DFT results

Crystal & Symmetry & Case & Method & Result \\
\hline
ZnCdSb2 & No. 19 & - & r²SCAN+rVV10 & net spin moment 0.00 μ_B/atom \\
V6SiC3 & No. 11 & - & r2SCAN & average volume per atom 10.8 Å^3/atom \\
In2Ag2SeS3 & No. 5 & (20-1) surface plane & r²SCAN+rVV10 & specific surface energy 0.53 J/m2 \\
La2InO2 & I4/mmm & - & r2SCAN & bulk modulus 56 GPa \\
epsilon-InSe & P-6m2 & (0001) surface & r²SCAN+rVV10 & specific surface energy 0.13 J/m2 \\
AuAg & No. 166 & (10-11) surface plane & r2SCAN & E_vac − E_F 4.66 eV \\
Al2Zn3S6 & No. 5 & - & r2SCAN & average volume per atom 20.4 Å^3/atom \\
SnZnN2 & No. 156 & - & DD-RSH-CAM with spin-orbit coupling & computed minimum direct energy gap less the fundamental gap with the dielectric-dependent range-separated hybrid DD-RSH-CAM 0.25 eV \\